Simulation summary

[DFT (r2SCAN)] Ca2Ni3CuSi4 in P-4m2: electrons per atom (filled shells, Ni 3d) = 8.9, band centre from the Fermi level (filled shells, Ni 3d) = -2.29 eV, electrons per atom (filled shells, Cu 3d) = 9.7, band centre from the Fermi level (filled shells, Cu 3d) = -3.80 eV, electrons per atom (filled shells, Si 3p) = 3.3, band centre from the Fermi level (filled shells, Si 3p) = -3.32 eV
[DFT (r2SCAN)] BaNi2In in P63/mmc: electrons per atom (filled shells, Ba 5p) = 6.0, band centre from the Fermi level (filled shells, Ba 5p) = -13.91 eV, electrons per atom (filled shells, Ni 3d) = 9.0, band centre from the Fermi level (filled shells, Ni 3d) = -1.50 eV, electrons per atom (filled shells, In 5s) = 1.4, band centre from the Fermi level (filled shells, In 5s) = -6.13 eV
[r²SCAN+rVV10] TiNb2Te2Se4 in Cm: electrons per atom (filled shells, Ti 3d) = 2.9, band centre from the Fermi level (filled shells, Ti 3d) = -1.81 eV, electrons per atom (filled shells, Nb 4d) = 4.0, electrons per atom (filled shells, Te 5s) = 1.8, band centre from the Fermi level (filled shells, Te 5s) = -10.99 eV, electrons per atom (filled shells, Te 5p) = 4.3
[r²SCAN+rVV10] AlPoAt in P2_1/c: electrons per atom (filled shells, Al 3p) = 1.8, band centre from the valence band top (filled shells, Al 3p) = -4.13 eV, electrons per atom (filled shells, Po 6p) = 4.2, band centre from the valence band top (filled shells, Po 6p) = -2.14 eV, electrons per atom (filled shells, At 6p) = 5.2, band centre from the valence band top (filled shells, At 6p) = -1.63 eV
[DFT (r2SCAN)] Ba4Os6O18Cl in I23: electrons per atom (filled shells, Cl 3p) = 5.7, band centre from the Fermi level (filled shells, Cl 3p) = -3.18 eV
[r²SCAN+rVV10] CsCmTe2 in R-3m: electrons per atom (filled shells, Cs 5p) = 6.0, band centre from the valence band top (filled shells, Cs 5p) = -8.61 eV, electrons per atom (filled shells, Cm 6d) = 1.9, electrons per atom (filled shells, Cm 5f) = 7.1, band centre from the valence band top (filled shells, Cm 5f) = -3.11 eV, electrons per atom (filled shells, Te 5s) = 1.7
[DFT (r2SCAN)] SrGaSn3 in C2/m: electrons per atom (filled shells, Sn 5p) = 2.7, band centre from the Fermi level (filled shells, Sn 5p) = -2.81 eV
[DFT (r2SCAN)] CeNi in Cmcm: electrons per atom (filled shells, Ce 5d) = 2.6, band centre from the Fermi level (filled shells, Ce 5d) = -2.04 eV, electrons per atom (filled shells, Ce 4f) = 1.1, band centre from the Fermi level (filled shells, Ce 4f) = -0.59 eV, electrons per atom (filled shells, Ni 3d) = 8.8, band centre from the Fermi level (filled shells, Ni 3d) = -2.11 eV
[DFT (r2SCAN)] Cu2ZrTeSe2 in C2/m: electrons per atom (filled shells, Te 5p) = 4.5, band centre from the valence band top (filled shells, Te 5p) = -2.88 eV, electrons per atom (filled shells, Se 4p) = 4.7, band centre from the valence band top (filled shells, Se 4p) = -3.82 eV
[r²SCAN+rVV10] C6H18Cl4N2Pd in P-1: electrons per atom (filled shells, N 2p) = 3.8, band centre from the valence band top (filled shells, N 2p) = -8.49 eV, electrons per atom (filled shells, H 1s) = 0.6, band centre from the valence band top (filled shells, H 1s) = -6.25 eV, electrons per atom (filled shells, Pd 4d) = 8.8, band centre from the valence band top (filled shells, Pd 4d) = -1.79 eV
[DFT (r2SCAN)] LaIrZn3 in Cmcm: electrons per atom (filled shells, La 5d) = 2.5, band centre from the Fermi level (filled shells, La 5d) = -2.55 eV, electrons per atom (filled shells, La 4f) = 0.2, band centre from the Fermi level (filled shells, La 4f) = -1.71 eV, electrons per atom (filled shells, Ir 5d) = 8.4, band centre from the Fermi level (filled shells, Ir 5d) = -2.35 eV
[DFT (r2SCAN)] Hf3FeGa3Ge2 in P-62m: electrons per atom (filled shells, Hf 5d) = 3.1, band centre from the Fermi level (filled shells, Hf 5d) = -2.98 eV, electrons per atom (filled shells, Fe 3d) = 7.0, band centre from the Fermi level (filled shells, Fe 3d) = -1.90 eV, electrons per atom (filled shells, Ga 4s) = 1.0, band centre from the Fermi level (filled shells, Ga 4s) = -7.65 eV